Computed values

InIr$_{2}$Mg (space group P4/mmm, no. 123) by v2-sregTM => average DOS within approximately ±0.4 eV of the Fermi level 0.334 states/eV per atom
La2Cu4Ga3Sn (space group C222) by r²SCAN => average DOS within approximately ±0.4 eV of the Fermi level 0.493 states/eV per atom